At the optB86b-vdW level, a bilayer of GaSe-type Ga2SSe (S-Ga-Ga-Se from the bottom) on PtSe2 in AbC CbbC stacking (stacking notation starts at the bottom, capitals mark anions, common in-plane lattice imposed on the layers) (remark: not checked against measurements; sensitive to the choice of valence shells) shows an energy relative to AbC AccA stacking of 80.21 meV per unit cell and an interlayer separation measured between the facing planes of atoms of 3.758 Å. At the HSE06-D3(BJ) on r2SCAN+rVV10 geometries level, an antiparallel bilayer of GaSe-type AlSe on ZrS2 in AbC CbbC stacking (sites lettered from the bottom, anions in capitals, strained to a common lattice) (remark: not checked against measurements; sensitive to the layer spacing, which this method didn't relax) shows an energy relative to AbC AccA stacking of 100.92 meV per unit cell.